Simulation summary

hydroxylated m-ZrO₂(-111) with 4.5 × 10¹⁴ bridging OH/cm², reaction Mo(PhEt)2 → Mo(PhEt)* + PhEt (Mo(PhEt)2 = bis(ethylbenzene)molybdenum), 1.33 nm² cell
functional: optB88-vdW//r2SCAN+rVV10
remark: not checked against measurements
reaction energy (from the separated reactants to the separated products): -0.13 eV

the reaction SiCl3F* → SiCl2F* + Cl* on Si-terminated TaSi2(10-12)
functional: harmonic transition-state theory on rev-vdW-DF2
remark: this method missed its lab check on barriers
log10 of the forward rate constant in s⁻¹ (200 °C): 6.3
log10 of the forward rate constant in s⁻¹ (300 °C): 7.3
log10 of the forward rate constant in s⁻¹ (400 °C): 8.0
log10 of the backward rate constant in s⁻¹ (300 °C, per site at unit coverages): -0.9
log10 of the reaction probability per collision from the gas (300 °C): -5.7

hydroxylated α-cristobalite SiO₂(101) (single silanols, 4.9 OH/nm²), Cl atom (in Cl3H3HfO4Ta; bonded to Hf; accepting an H bond from O; one of 3 alike) of the adsorbed product of the step Ta-O-H* + HfCl4 → Ta-O-HfCl3* + HCl (earlier: TaCl5 binds at O-H and loses Cl as HCl, then H2O replaces the grafted group's Cl with OH, releasing HCl (four times)), coverage 0.61 per nm²
functional: r2SCAN on r2SCAN+rVV10 geometries
remark: the product may have lower forms
Bader charge of Cl (ground state): -0.66 e
Bader charge of Cl (with the core hole, counting its charge): 0.07 e
adsorbate's gain of Bader electrons with the core hole (which overstates the charge transfer): 0.09
range of the initial-state Cl 2p3/2 shifts over the like atoms (highest less lowest): 0.17 eV

AsGaIn≡As• defect near the interface of Al₂O₃ on As-ended In₀.₅Ga₀.₅As(001), 1.4 Å into the In0.5Ga0.5As from interface 2, the lower As-terminated (001) face of In0.5Ga0.5As against Al2O3, total charge 0, reaction: among the atoms of As• + H2O, a step that breaks O-H and forms As-H
functional: HISS
remark: one path at one site in one model; a more direct path may be much lower; not checked against measurements
energy of the transition state relative to the neutral dangling bond alone and H2O in the gas: -0.53 eV